Sn<sub>2</sub>Sb<sub>2</sub>Se<sub>5</sub> in Cm by PET-OMat-S (machine-learned potential) → volume 29 Å³/atom
ZrTa<sub>2</sub>C<sub>3</sub>(001) slab in I4/mmm, 13.5-Å-thick slab by LDA → work function 3.8 eV
Au3CuSn4 in C2/m, (100) surface, 16.1 Å film by r2SCAN (remark: doubtful: it includes the strain energy of another functional's geometry) → surface energy 0.9 J/m2
PtAu<sub>5</sub>(100) slab in C2/m, 14.2-Å-thick slab by PET-OMat-S (machine-learned potential) → surface energy 0.8 J/m2
Al<sub>2</sub>SeS in R3m by PBE+D3(BJ) → formation energy -0.8 eV/atom
zinc sulfide (ZnS), (10-10) surface slab, ≈13 Å thick, S → Te substitution at the outermost S sites by PBEsol → ionization potential 4.5 eV
NbMo<sub>3</sub>Se<sub>8</sub> in Pmm2, Se-site Cl (site 3 of 4), on 1 of 16 sublattice sites by PBE+D3(BJ) → density of states within about 0.4 eV of the Fermi level 0.345 states/eV per atom
B1 zinc oxide(001) slab, 10.8-Å-thick slab by LDA → theoretical band gap 0.7 eV [experiment: bulk ZnO (phase not stated): band gap = 3.2 eV (near room temperature)]
PdSn(010) slab in Pnma, 7.9-Å-thick slab by r2SCAN → mean distance to the nearest neighbour 2.654 Å, distance between the film's outermost nuclei 5.943 Å, shortest distance between two atoms 2.625 Å
RuVO<sub>4</sub>(100) slab in Cmmm, 6.5-Å-thick slab by PBE → density of states within about 0.2 eV of the Fermi level 0.468 states/eV per atom
B2AsSb in R3m, neutral Sb vacancy, 28-atom cell, from the pure elements by PBEsol → formation energy 4.8 eV
Sr<sub>2</sub>SnZrO<sub>6</sub> in I4/m by PBE (remark: doubtful: it includes the strain energy of another functional's geometry) → formation energy -2.8 eV/atom
half-Heusler TiNiSi(110) slab, 9.8-Å-thick slab by PBEsol → work function 4.1 eV
rhombohedral iron(III) fluoride in R-3c, F-site Cl, on 1 of 24 sublattice sites by WC (remark: not the ground state; doubtful: it includes the strain energy of another functional's geometry) → substitution energy 2.2 eV
hexagonal lanthanum oxide in P-3m1, O-site F (6-fold site), (0001)-oriented, in-plane biaxial strain of +1%, 1 of 18 sites doped by LDA (VWN) (remark: doubtful) → net spin moment of the cell 0.001 μB, largest spin moment on one atom 0.000 μB
CoPd in P-6m2 by PBEsol → magnetic moment 1.1 μB/atom [experiment: CoPd (Fm-3m): saturation moment per atom = 1.16 μB (extrapolated to 0 K and infinite field, magnetic induction)]
Ba<sub>2</sub>PbTi<sub>3</sub>O<sub>9</sub> in P3m1 by MACE-MPA-0 (machine-learned potential) (remark: doubtful: the cell and its end members may not have kept one structure) → energy of mixing from BaTiO3 and PbTiO3 in the R3m structure -2.766 meV/atom
zinc-blende AlAs in F-43m, (110) surface, 6.1 Å film by HSE06+D3(BJ) → electron affinity 4.9 eV [experiment: AlAs (F-43m): electron affinity = 3.5 eV (approximate value)]
WMoO<sub>6</sub> in P4mm, W-site Ta, on 1 of 4 sublattice sites by PBE (remark: doubtful: it includes the strain energy of another functional's geometry) → substitution energy -0.8 eV
BiSb3Se2Te4, sheet by HSE06@PBE → electron affinity 4.3 eV
Li2TaNbO6 in R-3, (11-20) surface, 10.3 Å film by r2SCAN+D3(BJ)-ATM → electron affinity 3.6 eV
HfSiC2 in P1, P substituting for C (site 6 of 8), 1 in 16 by r2SCAN (remark: doubtful: it includes the strain energy of another functional's geometry) → substitution energy 0.5 eV
TiPtS2Se2 in P-3m1, Bi substituting for S, 1 in 8 by MACE-MPA-0 (machine-learned potential) (remark: doubtful: it includes the strain energy of another functional's geometry) → substitution energy 1.4 eV
In<sub>4</sub>Se<sub>3</sub>S in C2/m by MACE-MPA-0+D3(BJ) (machine-learned potential) → bulk modulus 31 GPa
ZrO2 in P42/nmc, (100) surface, 3.6 Å film by HSE06@PBE → theoretical band gap 5.4 eV [experiment: bulk ZrO2 (tetragonal, P42/nmc): band gap = 5.8 eV]
LuTiO<sub>3</sub>Cl(100) slab in C2/m, 4.8-Å-thick slab by PBE → mean distance to the nearest neighbour 2.040 Å, distance between the film's outermost nuclei 3.170 Å, shortest distance between two atoms 1.801 Å
ZnSn2O5 in Cmcm, (001) surface, 5.1 Å film by PBE → electron affinity 6.0 eV
Fe<sub>2</sub>CoNi in P4/mmm by MEAM (force field) → lowest optical phonon at the zone centre (negative if imaginary) 197.2 cm⁻¹
ScInO3 in R-3, (0001) surface, 4.8 Å film by LDA → theoretical band gap 2.1 eV
alpha-tin monoxide in P4/nmm, ultrathin sheet, 1 monolayer by vdW-DF-cx → cleavage energy 0.6 J/m2
calcium hexaboride (CaB<sub>6</sub>) in Pm-3m, neutral vacant B site, cell size N<sub>atoms</sub> = 56 by PBEsol → theoretical gap between filled and empty levels 0.000 eV
NiPt(10-10) slab in R-3m, 6.2-Å-thick slab by PBEsol → theoretical band gap 0.0 eV [experiment: bulk Pt0.5Ni0.5 (alloy, disordered fcc, Fm-3m): band gap = 0 eV (a metal, no gap)]